Relaxed structures from a DFT study of interstitial Cu at the perfect basal screw dislocation in GaN (P63mc)

They can include metastable forms and reference structures, such as a clean host or a free molecule. Learned potentials proposed many of the starting structures, and made any amorphous part.

The defect in the dipole's cell (CuGa288N288, net moment 1 μB), relaxed in r2SCAN:
577
Lattice="16.6421 -15.5336 1.5917 16.5744 15.5336 -1.592 0 0 12.7345" pbc="T T T"
N 23.264 7.463 -0.74
Ga 10.374 8.058 -0.586
Ga 21.429 8.109 -0.559
N 21.409 4.916 -0.489
N 12.216 7.433 -0.453
N 21.437 10.056 -0.512
Ga 12.217 5.487 -0.417
Ga 17.724 5.519 -0.374
N 17.736 7.465 -0.433
Ga 15.895 8.094 -0.401
N 15.906 10.041 -0.377
Ga 12.224 10.657 -0.433
Ga 17.741 10.688 -0.392
N 15.893 4.865 -0.342
N 17.745 12.636 -0.304
Ga 15.908 13.269 -0.254
N 12.198 2.255 -0.208
N 17.702 2.278 -0.229
Ga 15.87 2.917 -0.199
Ga 17.698 0.328 0.003
N 15.887 -0.324 0.075
Ga 12.23 0.311 0.151
N 3.868 2.278 0.227
Ga 29.757 2.917 0.235
Ga 15.915 -2.274 0.263
N 12.241 -2.921 0.364
Ga 21.455 -2.284 0.386
N 10.424 -0.328 0.359
N 26.012 2.255 0.398
Ga 10.41 -2.27 0.513
N 10.402 -5.494 0.632
Ga 7.608 2.901 0.573
N 7.611 4.848 0.633
Ga 26.054 5.511 0.599
Ga 23.309 -4.859 0.736
N 23.282 -2.906 0.797
Ga 24.211 2.952 0.82
Ga 24.201 8.094 0.839
Ga 6.702 -4.841 0.915
N 24.215 4.893 0.868
N 27.035 -5.534 1.017
N 6.692 -2.889 0.953
Ga 9.442 5.477 0.982
N 9.434 7.426 0.99
N 20.495 7.486 1.046
Ga 20.481 5.547 1.108
Ga 13.136 8.079 1.146
Ga 20.506 10.688 1.1
Ga 4.859 -2.266 1.175
Ga 27.054 -2.288 1.195
N 9.391 2.241 1.237
N 20.446 2.293 1.232
N 13.142 4.85 1.194
N 18.649 4.885 1.218
Ga 14.973 5.502 1.242
N 14.978 7.45 1.191
Ga 18.655 8.109 1.153
N 13.149 10.025 1.162
N 18.666 10.055 1.188
Ga 14.981 10.676 1.22
N 28.888 -2.931 1.283
Ga 6.647 0.352 1.323
Ga 18.616 2.937 1.336
N 14.991 12.624 1.323
Ga 18.666 13.273 1.295
N 4.845 -0.317 1.404
N 27.141 -0.339 1.424
N 14.957 2.266 1.411
Ga 13.124 2.905 1.374
N 32.563 -0.316 1.519
Ga 1.168 0.333 1.515
Ga 20.39 0.339 1.513
Ga 28.927 0.321 1.514
N 18.602 -0.323 1.616
Ga 14.976 0.318 1.657
N 15.019 -13.257 1.76
Ga 18.688 -12.607 1.775
N 13.16 -0.328 1.756
N 28.827 2.273 1.821
N 18.699 -10.658 1.927
Ga 15.016 -10.029 1.933
N 15 -2.913 1.874
Ga 13.163 -2.277 1.929
Ga 18.677 -2.273 1.865
Ga 9.442 0.314 1.944
Ga 4.798 2.929 1.857
N 13.18 -10.668 1.996
Ga 20.535 -10.019 2.015
N 15.007 -8.079 1.992
Ga 18.694 -7.438 2.013
N 18.694 -5.488 1.988
Ga 15.005 -4.863 1.976
N 20.518 -2.9 1.991
N 6.592 2.242 2.04
Ga 26.99 2.925 1.961
N 20.533 -8.072 2.111
Ga 13.166 -7.449 2.053
N 13.168 -5.5 2.058
Ga 20.535 -4.853 2.074
N 9.462 -2.905 2.146
N 9.466 -8.074 2.213
Ga 9.472 -4.854 2.237
N 26.988 4.867 2.16
Ga 6.663 5.488 2.216
Ga 24.24 -7.455 2.347
N 24.254 -5.5 2.351
Ga 24.307 -2.352 2.409
Ga 22.998 0.54 2.412
N 23.267 7.455 2.449
N 7.633 -5.486 2.483
Ga 7.641 -2.254 2.534
N 24.562 -0.453 2.52
N 23.202 2.439 2.498
Ga 23.273 5.499 2.492
Ga 26.112 -4.901 2.601
N 10.385 4.841 2.61
Ga 10.375 8.054 2.599
Ga 21.432 8.105 2.626
N 26.132 -2.97 2.743
N 21.408 4.927 2.696
N 12.216 7.432 2.73
N 21.438 10.054 2.672
N 3.927 -2.896 2.766
N 7.691 -0.313 2.757
Ga 10.371 2.899 2.827
Ga 21.362 2.996 2.777
N 15.895 4.865 2.842
Ga 12.218 5.487 2.767
Ga 17.726 5.519 2.809
N 17.736 7.465 2.751
Ga 15.895 8.094 2.783
N 15.906 10.041 2.806
Ga 12.223 10.658 2.752
Ga 17.74 10.688 2.791
Ga 29.795 -2.274 2.903
N 17.745 12.636 2.879
Ga 15.907 13.268 2.929
Ga 3.911 0.344 3.046
Ga 26.262 0.345 3.03
N 12.198 2.255 2.976
N 17.708 2.279 2.956
Ga 15.874 2.917 2.985
N 2.092 -0.313 3.078
N 21.381 -0.299 3.129
N 29.82 -0.324 3.105
Ga 31.638 0.325 3.13
Ga 17.712 0.331 3.197
N 17.768 -13.254 3.347
N 15.898 -0.322 3.264
Ga 12.23 0.311 3.334
Ga 15.936 -12.614 3.364
Ga 15.919 -2.272 3.448
N 3.867 2.278 3.409
Ga 29.752 2.913 3.421
N 15.939 -10.665 3.513
Ga 17.775 -10.022 3.523
N 12.241 -2.921 3.548
N 17.758 -2.904 3.471
N 10.425 -0.328 3.542
N 21.464 -10.655 3.608
Ga 12.252 -10.031 3.607
N 17.77 -8.073 3.598
Ga 15.929 -7.443 3.583
N 15.93 -5.494 3.572
Ga 17.768 -4.855 3.568
Ga 21.489 -2.254 3.571
N 26.047 2.266 3.568
N 12.239 -8.081 3.653
Ga 21.465 -7.444 3.718
N 21.47 -5.493 3.689
Ga 12.242 -4.867 3.654
Ga 10.41 -2.271 3.696
Ga 10.399 -7.445 3.794
N 10.402 -5.495 3.817
Ga 7.607 2.901 3.756
N 7.61 4.848 3.816
Ga 26.053 5.496 3.791
N 23.302 -8.093 3.914
Ga 23.312 -4.869 3.93
N 23.306 -2.911 4.001
Ga 24.226 2.896 4.035
Ga 24.203 8.093 4.023
Ga 6.702 -4.841 4.099
N 6.692 -2.889 4.136
N 24.217 4.857 4.07
N 27.035 -5.538 4.203
Ga 9.442 5.475 4.166
N 9.435 7.424 4.176
N 20.495 7.487 4.232
Cu 24.314 -0.372 4.317
Ga 20.482 5.549 4.294
Ga 13.137 8.078 4.33
Ga 18.655 8.11 4.337
N 13.149 10.024 4.345
Ga 20.506 10.687 4.283
Ga 4.858 -2.266 4.358
Ga 27.041 -2.288 4.393
N 9.39 2.241 4.42
N 20.458 2.304 4.416
N 13.143 4.85 4.377
N 18.652 4.885 4.403
Ga 14.973 5.502 4.425
N 14.978 7.449 4.374
N 18.666 10.055 4.371
Ga 14.982 10.675 4.404
N 28.878 -2.928 4.471
Ga 6.646 0.352 4.506
Ga 18.621 2.937 4.521
N 14.993 12.622 4.507
Ga 18.666 13.272 4.478
N 4.844 -0.317 4.587
N 14.958 2.267 4.593
Ga 13.124 2.905 4.556
N 27.099 -0.336 4.665
N 32.561 -0.317 4.7
Ga 1.166 0.333 4.697
Ga 28.905 0.312 4.73
Ga 20.459 0.36 4.69
N 18.655 -0.311 4.799
Ga 14.978 0.318 4.84
N 15.015 -13.258 4.943
N 13.162 -0.328 4.939
Ga 18.686 -12.608 4.958
Ga 18.691 -2.265 5.047
N 28.831 2.266 5.012
Ga 4.797 2.928 5.04
N 18.698 -10.659 5.11
Ga 15.014 -10.03 5.117
N 15 -2.913 5.056
Ga 13.163 -2.277 5.112
Ga 9.441 0.313 5.126
N 13.178 -10.671 5.179
Ga 20.534 -10.021 5.198
N 15.007 -8.08 5.175
Ga 13.166 -7.449 5.238
Ga 18.695 -7.437 5.196
N 13.168 -5.501 5.242
N 18.697 -5.486 5.171
Ga 15.005 -4.862 5.16
N 20.532 -2.89 5.17
N 6.592 2.241 5.223
Ga 26.995 2.899 5.166
N 20.532 -8.075 5.293
Ga 20.538 -4.85 5.255
N 9.461 -2.905 5.329
N 9.465 -8.085 5.398
Ga 9.472 -4.854 5.421
N 26.989 4.85 5.35
Ga 6.662 5.485 5.401
Ga 24.24 -7.461 5.533
N 24.253 -5.506 5.545
N 23.268 7.455 5.632
N 7.634 -5.487 5.666
Ga 24.301 -2.419 5.742
Ga 7.641 -2.254 5.718
N 23.185 2.349 5.719
Ga 23.275 5.504 5.673
Ga 26.115 -4.917 5.792
N 10.385 4.839 5.793
Ga 10.375 8.051 5.787
Ga 21.432 8.106 5.811
N 26.139 -2.985 5.947
N 3.927 -2.896 5.949
N 7.69 -0.313 5.94
N 21.414 4.92 5.881
N 12.217 7.431 5.914
N 17.736 7.465 5.934
N 21.438 10.054 5.856
Ga 12.225 10.653 5.939
Ga 10.371 2.897 6.01
Ga 21.356 2.994 5.968
N 15.895 4.865 6.026
Ga 12.218 5.486 5.95
Ga 17.726 5.519 5.993
Ga 15.895 8.094 5.966
N 15.906 10.04 5.99
Ga 17.741 10.688 5.975
Ga 29.798 -2.278 6.091
N 24.494 -0.516 6.114
N 17.709 2.279 6.137
N 17.746 12.635 6.063
Ga 15.909 13.268 6.113
Ga 3.911 0.343 6.229
Ga 23.01 0.522 6.184
N 12.198 2.254 6.158
Ga 15.874 2.917 6.167
N 2.092 -0.313 6.261
N 29.832 -0.329 6.294
Ga 31.644 0.325 6.314
N 15.907 -0.321 6.442
N 21.354 -0.317 6.374
Ga 17.725 0.33 6.372
Ga 26.183 0.305 6.375
N 17.767 -13.255 6.529
Ga 15.935 -12.615 6.547
Ga 12.229 0.311 6.516
N 17.761 -2.903 6.648
Ga 15.921 -2.272 6.629
N 3.866 2.277 6.593
Ga 29.756 2.913 6.609
N 15.939 -10.666 6.696
Ga 17.774 -10.023 6.706
Ga 17.769 -4.855 6.75
N 12.24 -2.923 6.73
N 10.423 -0.328 6.725
N 21.463 -10.657 6.792
Ga 12.25 -10.037 6.792
N 12.237 -8.086 6.837
N 17.771 -8.074 6.781
Ga 15.93 -7.444 6.766
N 15.931 -5.494 6.754
Ga 12.241 -4.868 6.838
Ga 21.471 -2.287 6.778
N 26.032 2.255 6.773
Ga 21.46 -7.451 6.902
N 21.458 -5.502 6.874
Ga 10.41 -2.271 6.88
Ga 7.607 2.899 6.94
Ga 10.398 -7.448 6.977
N 10.402 -5.498 7
N 7.61 4.846 7
Ga 26.057 5.494 6.975
N 23.3 -8.097 7.099
Ga 23.299 -4.901 7.135
N 23.26 -2.961 7.233
Ga 24.232 2.921 7.239
Ga 24.203 8.094 7.206
Ga 6.702 -4.842 7.282
N 6.692 -2.889 7.32
N 24.213 4.863 7.252
N 27.037 -5.543 7.393
Ga 9.443 5.472 7.351
N 9.436 7.418 7.361
N 20.496 7.483 7.415
Ga 4.859 -2.267 7.541
Ga 20.482 5.544 7.481
Ga 13.137 8.076 7.515
Ga 18.655 8.108 7.52
N 13.151 10.021 7.531
Ga 20.506 10.688 7.467
Ga 27.058 -2.291 7.597
N 9.391 2.241 7.604
N 20.447 2.296 7.603
N 13.142 4.85 7.561
N 18.651 4.884 7.586
Ga 14.972 5.501 7.608
N 14.978 7.448 7.558
N 18.667 10.053 7.554
Ga 14.983 10.674 7.588
N 28.89 -2.937 7.658
Ga 6.646 0.352 7.689
Ga 13.123 2.905 7.739
Ga 18.614 2.938 7.706
N 14.997 12.621 7.692
Ga 18.668 13.272 7.662
N 4.845 -0.318 7.77
N 14.956 2.266 7.774
N 27.148 -0.355 7.876
N 32.565 -0.317 7.885
Ga 1.169 0.333 7.881
Ga 28.922 0.314 7.92
Ga 20.419 0.358 7.925
N 18.631 -0.317 7.991
Ga 14.976 0.318 8.018
N 15.018 -13.259 8.128
Ga 18.686 -12.609 8.141
N 13.16 -0.329 8.119
N 14.999 -2.915 8.237
Ga 18.675 -2.272 8.236
N 28.833 2.268 8.197
Ga 4.798 2.928 8.224
N 18.697 -10.66 8.293
Ga 15.015 -10.031 8.3
Ga 15.004 -4.864 8.342
Ga 13.162 -2.277 8.293
Ga 9.441 0.313 8.31
N 13.179 -10.672 8.364
Ga 20.534 -10.023 8.383
N 15.007 -8.081 8.358
Ga 13.165 -7.451 8.421
Ga 18.693 -7.44 8.38
N 13.167 -5.502 8.425
N 18.691 -5.489 8.356
Ga 20.531 -4.856 8.444
N 20.511 -2.897 8.364
N 6.592 2.241 8.407
Ga 26.993 2.895 8.365
N 20.53 -8.077 8.48
N 9.461 -2.906 8.513
N 26.989 4.849 8.535
N 9.464 -8.087 8.582
Ga 9.472 -4.855 8.604
Ga 6.662 5.482 8.585
Ga 24.242 -7.469 8.722
N 24.256 -5.522 8.732
N 7.634 -5.487 8.85
Ga 24.299 -2.301 8.849
N 23.266 7.458 8.814
Ga 7.641 -2.254 8.901
N 24.519 -0.455 8.94
N 23.178 2.32 8.881
Ga 23.27 5.508 8.859
Ga 26.105 -4.903 8.975
N 10.386 4.838 8.978
Ga 10.374 8.057 8.97
Ga 21.431 8.108 8.994
N 21.438 10.055 9.04
N 26.122 -2.977 9.126
N 3.928 -2.896 9.133
N 7.69 -0.314 9.123
N 21.413 4.91 9.064
Ga 12.217 5.486 9.134
N 12.216 7.432 9.099
N 17.736 7.465 9.118
Ga 15.895 8.093 9.15
Ga 12.222 10.656 9.121
Ga 10.372 2.897 9.194
Ga 21.361 2.979 9.154
N 15.893 4.865 9.209
Ga 17.724 5.519 9.176
N 15.908 10.04 9.174
Ga 17.742 10.687 9.158
N 17.749 12.634 9.247
Ga 29.802 -2.277 9.276
N 12.198 2.254 9.342
N 17.7 2.279 9.319
Ga 15.913 13.268 9.297
N 2.095 -0.313 9.444
Ga 3.913 0.343 9.413
Ga 23.072 0.466 9.351
Ga 15.868 2.918 9.35
N 21.37 -0.314 9.55
N 29.843 -0.33 9.483
Ga 26.126 0.28 9.512
Ga 31.649 0.325 9.501
N 15.888 -0.324 9.624
Ga 17.698 0.331 9.557
N 17.769 -13.255 9.714
Ga 15.937 -12.615 9.732
Ga 12.229 0.31 9.699
N 17.749 -2.909 9.833
Ga 15.913 -2.274 9.813
N 3.868 2.277 9.777
Ga 29.757 2.913 9.794
N 15.939 -10.666 9.88
Ga 17.774 -10.024 9.89
Ga 15.928 -7.445 9.95
N 15.926 -5.496 9.938
Ga 17.763 -4.859 9.935
N 12.24 -2.922 9.913
N 10.423 -0.328 9.908
N 21.463 -10.658 9.976
Ga 12.251 -10.038 9.977
N 12.237 -8.086 10.02
N 17.769 -8.076 9.964
Ga 12.241 -4.869 10.021
Ga 21.475 -2.283 9.957
N 26.02 2.25 9.954
Ga 21.466 -7.448 10.085
N 21.469 -5.499 10.054
Ga 10.41 -2.27 10.062
Ga 7.608 2.9 10.124
Ga 10.398 -7.448 10.161
N 10.402 -5.498 10.183
N 7.611 4.846 10.185
Ga 26.052 5.494 10.157
N 23.3 -8.102 10.285
Ga 23.31 -4.864 10.3
N 23.28 -2.921 10.372
Ga 24.215 2.911 10.412
N 24.211 4.863 10.427
Ga 24.203 8.097 10.389
Ga 6.702 -4.841 10.465
N 6.692 -2.889 10.503
Ga 9.442 5.475 10.533
N 9.434 7.422 10.543
N 27.033 -5.537 10.575
N 20.494 7.482 10.597
Ga 4.859 -2.266 10.725
N 13.141 4.85 10.745
Ga 20.48 5.542 10.661
N 14.978 7.449 10.741
Ga 13.137 8.078 10.698
Ga 18.654 8.108 10.703
N 13.151 10.023 10.713
N 18.666 10.053 10.739
Ga 20.506 10.689 10.651
N 28.885 -2.934 10.839
Ga 27.047 -2.286 10.763
N 9.391 2.24 10.788
N 20.437 2.293 10.781
N 18.648 4.884 10.768
Ga 14.972 5.502 10.792
Ga 14.983 10.674 10.77
Ga 18.667 13.273 10.846
Ga 6.647 0.352 10.873
Ga 13.122 2.905 10.924
Ga 18.61 2.937 10.887
N 14.997 12.621 10.873
N 4.845 -0.317 10.954
N 27.124 -0.35 11.03
N 14.955 2.266 10.96
N 32.573 -0.318 11.068
Ga 1.174 0.334 11.064
Ga 28.904 0.314 11.089
Ga 20.403 0.35 11.084
N 18.608 -0.321 11.16
Ga 14.971 0.318 11.204
N 15.02 -13.258 11.313
Ga 18.688 -12.608 11.325
N 13.156 -0.329 11.304
N 14.997 -2.915 11.423
Ga 18.674 -2.273 11.414
N 28.827 2.269 11.378
Ga 4.798 2.929 11.408
N 13.18 -10.671 11.548
N 18.699 -10.658 11.477
Ga 15.015 -10.03 11.484
N 15.006 -8.081 11.543
N 18.689 -5.494 11.538
Ga 15.003 -4.864 11.527
N 20.506 -2.917 11.532
Ga 13.161 -2.277 11.478
Ga 9.442 0.313 11.494
Ga 26.984 2.895 11.536
Ga 20.535 -10.02 11.566
Ga 13.165 -7.451 11.605
Ga 18.692 -7.442 11.563
N 13.166 -5.502 11.609
Ga 20.53 -4.865 11.621
N 6.592 2.241 11.591
N 20.532 -8.073 11.663
N 9.462 -2.904 11.696
N 26.988 4.852 11.717
N 9.464 -8.085 11.765
Ga 9.472 -4.853 11.787
Ga 6.663 5.487 11.768
Ga 24.241 -7.46 11.9
N 24.253 -5.51 11.905
N 7.635 -5.485 12.033
Ga 24.289 -2.271 11.987
N 24.472 -0.413 12.023
N 23.173 2.346 12.038
Ga 23.265 5.513 12.033
Ga 7.641 -2.254 12.085
Ga 26.101 -4.89 12.154
N 10.385 4.84 12.161
N 26.112 -2.961 12.304
N 3.928 -2.895 12.317
N 7.691 -0.313 12.307
Ga 21.362 2.98 12.325
Ga 10.372 2.898 12.378
Ga 29.803 -2.277 12.452
N 2.094 -0.312 12.63
N 29.845 -0.329 12.649
Ga 3.912 0.344 12.598
Ga 26.098 0.285 12.637
Ga 23.026 0.48 12.625
N 21.284 -0.352 12.675
Ga 31.652 0.327 12.677
N 17.771 -13.254 12.898
Ga 15.939 -12.613 12.915
N 17.753 -2.908 13.018
N 15.94 -10.664 13.064
Ga 17.775 -10.023 13.074
N 17.77 -8.075 13.15
Ga 15.929 -7.444 13.134
N 15.928 -5.495 13.122
Ga 17.766 -4.858 13.118
N 21.464 -10.656 13.16
Ga 12.249 -10.036 13.159
N 12.237 -8.084 13.204
N 21.468 -5.492 13.239
Ga 12.242 -4.867 13.205
Ga 10.399 -7.443 13.342
Ga 21.466 -7.443 13.269
N 23.301 -8.095 13.466
